Simulation summary

transition-state theory on optB88-vdW//r2SCAN+rVV10 run on W(110) (clean surface), reaction AlEt3 → AlEt2* + Et* (AlEt3 = triethylaluminium) at a full inhibitor layer of aniline (bound by aniline → C6H6N* + ½ H2; 2.7 per nm²), 1.48 nm² cell, gas at 10 Pa (remark: not checked against measurements; an unconfirmed saddle; with estimated vibrations) finished: log k (base 10, k in s⁻¹) for the surface reaction from the adsorbed state at 250 °C = -11.8
r2SCAN+rVV10 run on Cu2O(100) with 5.6 bridging OH per nm² (a model of copper's native oxide), carrying the product of O-H* + Mo(MeCp)(CO)2(NO) → O-Mo(CO)2(NO)* + MeCpH, reaction Mo(CO)2(NO)* + H2 → Mo(CO)(NO)(H2)* + CO, 1.43 nm² cell (remark: the reference surface relaxed to a lower form; the surface rearranged as it relaxed) finished: length of the Mo-H bond created by the reaction, measured in the product = 1.78 Å
transition-state theory on optB88-vdW//r2SCAN+rVV10 run on bare TiN(100), Mo(CO)6 adsorbed on a full inhibitor layer of ethanol (bound by EtOH → C2H5O* + ½ H2; 6.7 per nm²), 1.78 nm² cell, gas at 10 Pa (remark: not checked against measurements; its electronic state is in doubt; with estimated vibrations) finished: log10 of the fractional coverage of physisorbed or chemisorbed intact molecules in equilibrium with the gas at 250 °C, not counting reactions = -9.1
transition-state theory on optB88-vdW//r2SCAN+rVV10 run on amorphous HfO2 with 6.7 OH per nm², reaction Hf(NEtMe)4 → HfC12H32N4(H)* (in which the surface's O-H bond parts, with what it took from the surface in brackets; Hf(NEtMe)4 = tetrakis(ethylmethylamido)hafnium) at a full inhibitor layer of butanethiol (bound by BuSH + OH* → C4H9S* + H2O; 3.3 per nm²), 1.19 nm² cell, gas at 10 Pa (remark: not checked against measurements; from a constrained structure, not a true saddle; one patch of a glass that a learned potential made; the top may be a constrained point on the way into the layer; with estimated vibrations) finished: log k_b (base 10, backward reaction, s⁻¹) at 250 °C = 0.9
transition-state theory on r2SCAN+rVV10 run on disordered RuO2 layer on Ru(0001), with 3.8 OH per nm² (a model of ruthenium's native oxide), bis(ethylcyclopentadienyl)ruthenium adsorbed on a full inhibitor layer of bis(dimethylamino)dimethylsilane (bound by SiMe2(NMe2)2 + H* → SiC4H12N* + C2H7N; 1.9 per nm²), 1.57 nm² cell, gas at 10 Pa (remark: not checked against measurements; one patch of a glass that a learned potential made; with estimated vibrations) finished: log10 of the fractional coverage of physisorbed or chemisorbed intact molecules in equilibrium with the gas at 250 °C, not counting reactions = -7.2
transition-state theory on optB88-vdW//r2SCAN+rVV10 run on Cu(111) (clean surface), (benzene)(1,3-cyclohexadiene)ruthenium adsorbed on a full inhibitor layer of butanethiol (bound by BuSH → C4H9S* + ½ H2; 6.1 per nm²), 1.48 nm² cell, gas at 10 Pa (remark: not checked against measurements; with estimated vibrations) finished: log10 of the fractional coverage of physisorbed or chemisorbed intact molecules in equilibrium with the gas at 250 °C, not counting reactions = -9.7
optB88-vdW//r2SCAN+rVV10 run on amorphous WO₃ with 4.1 OH/nm² (model of the native oxide on W), reaction Hf(NMe2)4 → HfC8H24N4(H2)* (in which the surface's O-H bond parts, with what it took from the surface in brackets; Hf(NMe2)4 = tetrakis(dimethylamido)hafnium) at a full inhibitor layer of butylphosphonic acid (bound by BuPO3H2 + OH* → PC4H10O3* + H2O; 1.4 per nm²), 1.46 nm² cell (remark: not checked against measurements; one patch of a glass that a learned potential made) finished: ΔE_r for forming the adsorbed products from the non-interacting reactants = -3.83 eV
transition-state theory on HSE06-D3(BJ)//r2SCAN+rVV10 run on H/Si(110) (1 H on each first-layer Si), RuO4 adsorbed, 1.25 nm² cell (remark: not checked against measurements; a lower, reacted state exists; an electron probably moves on adsorption) finished: Arrhenius activation energy for molecular desorption (250 °C) = 0.25 eV, common logarithm of k_des in s⁻¹ for the molecularly adsorbed species leaving intact at 150 °C = 11.8, common logarithm of k_des in s⁻¹ for the molecularly adsorbed species leaving intact at 250 °C = 12.4, common logarithm of k_des in s⁻¹ for the molecularly adsorbed species leaving intact at 350 °C = 12.8, common logarithm of k_des in s⁻¹ for the molecularly adsorbed species leaving intact at 450 °C = 13.0
transition-state theory on optB88-vdW//r2SCAN+rVV10 run on wurtzite CoO(0001) with 5.7 bridging OH per nm² (a model of cobalt's native oxide), reaction SiMe2(NMe2)2 → SiMe2(NMe2)* + NMe2* (SiMe2(NMe2)2 = bis(dimethylamino)dimethylsilane), 1.40 nm² cell, gas at 10 Pa (remark: r2SCAN+rVV10 missed its lab check on sticking probabilities; includes a rearrangement of the surface; this method nearly closes the oxide's gap) finished: Arrhenius activation energy E_a with the adsorbed state as initial state, T = 250 °C = 0.68 eV, log k (base 10, k in s⁻¹) for the surface reaction from the adsorbed state at 250 °C = 8.3, log10 of the gross forward rate per site in s⁻¹ at 250 °C, not corrected for the reverse reaction = -1.1
r2SCAN+rVV10 run on low-cristobalite SiO₂(101) carrying 4.9 surface-bound NH₂ species per nm², tricarbonyl(trimethylenemethane)ruthenium adsorbed, 1.63 nm² cell (remark: the slab has a lower form; the surface is metastable, as it has a lower form) finished: change in the surface-normal dipole moment per cell on adsorption, positive if its positive end is on the vacuum side = -0.21 e Å, zero-point energy correction to the adsorption energy = 0.02 eV, harmonic entropy change of adsorption, ΔS_ads(250 °C, 1 bar) = -172 J/(mol K)
transition-state theory on HSE06-D3(BJ)//r2SCAN+rVV10 run on Si0.5Ge0.5(100), with OH on each dimer's Si and H on its Ge, on alternate sides of the row, reaction Ru(EtCp)2 → Ru(EtCp)* + EtCp* (with further changes of bonds, opening one of the surface's Si-Ge bonds; Ru(EtCp)2 = bis(ethylcyclopentadienyl)ruthenium), 1.22 nm² cell, gas at 10 Pa (remark: r2SCAN+rVV10 missed its lab check on sticking probabilities; a higher saddle may lie on the way; one random arrangement of the alloy; with estimated vibrations) finished: log k (base 10, k in s⁻¹) for the surface reaction from the adsorbed state at 250 °C = -22.1
optB88-vdW//r2SCAN+rVV10 run on Ru(0001) (clean surface), reaction Ru(EtCp)2 → C14H17Ru* + H* (by C-H scission; Ru(EtCp)2 = bis(ethylcyclopentadienyl)ruthenium) at a full inhibitor layer of imidazole (bound by imidazole → C3H3N2* + ½ H2; 4.4 per nm²), less one molecule per cell,, 1.57 nm² cell (remark: not checked against measurements) finished: energy of the transition state with respect to the separated reactants = -0.22 eV, transition-state energy relative to the adsorbed state = 0.80 eV, shift of the transition-state energy by the inhibitor, inhibited less uninhibited surface, each at its best site = 1.46 eV, ΔE_r for forming the adsorbed products from the non-interacting reactants = -0.27 eV
transition-state theory on optB88-vdW//r2SCAN+rVV10 run on bare Mo(110), reaction Si(OH)(OtBu)3 → Si(OH)(OtBu)2* + OtBu* (Si(OH)(OtBu)3 = tris(tert-butoxy)(hydroxy)silane) at a full inhibitor layer of butanethiol (bound by BuSH → C4H9S* + ½ H2; 5.9 per nm²), less one molecule per cell,, 1.54 nm² cell, gas at 10 Pa (remark: not checked against measurements; a structure isn't fully relaxed; a surface atom is drawn up, over an unknown barrier; from a constrained structure, not a true saddle; the inhibitors move aside, over an unknown barrier; with estimated vibrations) finished: log k (base 10, k in s⁻¹) for the surface reaction from the adsorbed state at 250 °C = -67.2
HSE06-D3(BJ)//r2SCAN+rVV10 run on amorphous MoO3 with 4.1 OH per nm² (a model of molybdenum's native oxide), reaction Hf(NMe2)4 → Hf(NMe2)3* + NMe2* (Hf(NMe2)4 = tetrakis(dimethylamido)hafnium) at a full inhibitor layer of 3-hexyne (bound by hexyne + H* → C6H11*; 2.7 per nm²), less one molecule per cell,, 1.46 nm² cell (remark: not checked against measurements; a surface atom is drawn up, over an unknown barrier; one patch of a glass that a learned potential made) finished: ΔE_r for forming the adsorbed products from the non-interacting reactants = -1.44 eV
HSE06-D3(BJ)//r2SCAN+rVV10 run on amorphous Si₃N₄ film surface with NH₂ and NH site densities of 4.3 and 4.3 nm⁻², respectively, reaction N-[C6H12BO2]* + HfCl4 → N-HfCl3* + [C6H12BO2]Cl at a full inhibitor layer of pinacolborane (bound by HBpin + H* → BC6H12O2* + H2; 1.7 per nm²), 1.16 nm² cell (remark: not checked against measurements; its edge-sharing tetrahedra may be unusually reactive; one patch of a glass that a learned potential made; the slab has a lower form) finished: ΔE_r for forming the adsorbed products from the non-interacting reactants = -1.41 eV, reaction energy from the separated reactants to the separated products = -0.34 eV
r2SCAN+rVV10 run on adsorbate-free amorphous Al₂O₃, reaction Ru(tmm)(CO)3 → Ru(tmm)(CO)2* + CO (Ru(tmm)(CO)3 = tricarbonyl(trimethylenemethane)ruthenium) at a full inhibitor layer of (dimethylamino)trimethylsilane (bound by SiMe3(NMe2) → SiC4H12N* + CH3*; 0.9 per nm²), 1.11 nm² cell (remark: not checked against measurements; one patch of a glass that a learned potential made) finished: ΔE_r for forming the adsorbed products from the non-interacting reactants = 0.52 eV
transition-state theory on r2SCAN+rVV10 run on Pt(111) (clean surface), reaction [C6H6N]H* + HfCl4 → [C6H6N]HfCl3* + HCl at a full inhibitor layer of aniline (bound by aniline → aniline*; 1.8 per nm²), 1.67 nm² cell, gas at 10 Pa (remark: not checked against measurements; no saddle was found; the products lie above the transition state; with estimated vibrations) finished: log₁₀ of the net reaction rate per surface site (s⁻¹) at 150 °C, side reactions ignored = -9.0
optB88-vdW//r2SCAN+rVV10 run on bare Rh(111), bis(ethylcyclopentadienyl)ruthenium adsorbed on a full inhibitor layer of butanethiol (bound by BuSH → C4H9S* + ½ H2; 7.0 per nm²), 0.99 nm² cell (remark: not checked against measurements; its electronic state is in doubt; r2SCAN+rVV10's magnetism here may be an artefact) finished: adsorption energy for molecular (undissociated) adsorption, negative if favorable = -0.83 eV
r2SCAN+rVV10 run on bare Co(0001), reaction MoCl5 → MoCl5* (between the inhibitors) at a full inhibitor layer of butylphosphonic acid (bound by BuPO3H2 → PC4H10O3* + ½ H2; 5.4 per nm²), less one molecule per cell,, 1.47 nm² cell (remark: not checked against measurements; the adsorbed precursor is ionized, so this holds only at about one per cell; the inhibitors move aside, over an unknown barrier; the top may be a constrained point on the way into the layer) finished: transition-state energy relative to the adsorbed state = 1.04 eV
r2SCAN+rVV10 run on bare cubic TaN(100), distorted, reaction C2H3O2* → CH3* + CO2 at a full inhibitor layer of acetic acid (bound by AcOH → C2H3O2* + ½ H2; 5.2 per nm²), 1.54 nm² cell (remark: this method missed its lab check on layers' densities and losses; a higher saddle may lie on the way; the ideal slab's distortion is peculiar to this cell) finished: activation barrier = 2.79 eV
transition-state theory on HSE06-D3(BJ)//r2SCAN+rVV10 run on H/4H-SiC(0001) (one H on every first-layer Si), reaction Si-H* + Hf(NEtMe)4 → Si-NEtMe* + HfH(NEtMe)3 (Hf(NEtMe)4 = tetrakis(ethylmethylamido)hafnium), 1.56 nm² cell, gas at 10 Pa (remark: r2SCAN+rVV10 missed its lab check on sticking probabilities; a lower path may exist; on the hexagonally stacked one of this polytype's two terraces; with estimated vibrations) finished: log k (base 10, k in s⁻¹) for the surface reaction from the adsorbed state at 250 °C = -14.3